We ran r2SCAN on HSE06 geometries on an interstitial Au atom in α-quartz silica in No. 154 (charge +2, spin 1/2, about C2 symmetry, nucleus: O with 2 Si at 1.64 to 1.66 Å, 2.47 Å from the atom with the most spin, mean of 2 alike) (remark: the sign means little, as η is near 1) and found that its ¹⁷O C<sub>Q</sub> is -4.49 MHz. When interstitial Cu in monoclinic HfO2 in P21/c (charge +2, spin 1/2, about Ci symmetry, nucleus: O with 1 Cu at 1.91 Å and 3 Hf at 2.15 to 2.21 Å, 1.91 Å from the atom with the most spin, mean of 2 alike) is calculated with r2SCAN on HSE06 geometries, the ¹⁷O C<sub>Q</sub> is -3.50 MHz and the local spin population from Voronoi analysis is 0.104 electrons. We ran r2SCAN on HSE06 geometries on an O vacancy defect in zircon-type hafnium silicate (charge -3, spin 1/2, about Cs symmetry, nucleus: O with 1 Si at 1.63 Å and 2 Hf at 2.12 to 2.25 Å, 3.73 Å from the atom with the most spin, mean of 2 alike) (remark: the state is in doubt) and found that its ¹⁷O C<sub>Q</sub> is -2.86 MHz and its local spin population from Voronoi analysis is 0.020 electrons. We ran HSE06 hybrid DFT on a defect pair of a Sn dopant on a Ga site and a Zn vacancy defect in IGZO (InGaZnO<sub>4</sub>) in No. 10 (Ga and Zn ordered in rows, charge 0, spin 1/2, about C1 symmetry, nucleus: O with 1 Zn at 2.01 Å and 3 In at 2.14 to 2.18 Å, 2.72 Å from the atom with the most spin) (remark: this charge is never the stable one; the sign means little, as η is near 1) and found that its ¹⁷O C<sub>Q</sub> is 1.13 MHz and its nuclear quadrupole coupling asymmetry η is 0.92. We ran r2SCAN on HSE06 geometries on a defect pair of a Mg dopant on an Al site and an interstitial H atom in alpha-aluminum oxide (charge -1, spin 1/2, about C3 symmetry, nucleus: O with 3 Al at 1.82 to 1.91 Å and 1 Mg at 1.99 Å, 2.1 Å from the atom with the most spin, mean of 3 alike) (remark: this charge is never the stable one; the sign means little, as η is near 1) and found that its ¹⁷O C<sub>Q</sub> is 2.14 MHz. When a defect pair of a N dopant on an O site and an interstitial H atom in m-zirconium dioxide (charge +1, spin 1/2, on the O site with 3 Zr at a mean 2.09 Å, about C1 symmetry, nucleus: O with 3 Zr at 2.05 to 2.20 Å, 2.64 Å from the atom with the most spin) is calculated with PBEsol on HSE06 geometries (remark: this charge is never the stable one; the sign means little, as η is near 1), the ¹⁷O C<sub>Q</sub> is -1.60 MHz. When a S dopant on an O site in bixbyite indium(III) oxide in No. 206 (charge +3, spin 1/2, about C1 symmetry, nucleus: O with 1 S at 1.59 Å and 2 In at 2.42 to 2.44 Å, 1.59 Å from the atom with the most spin) is calculated with r2SCAN on HSE06 geometries (remark: this charge is never the stable one), the ¹⁷O C<sub>Q</sub> is -9.28 MHz and the local spin population from Voronoi analysis is 0.204 electrons.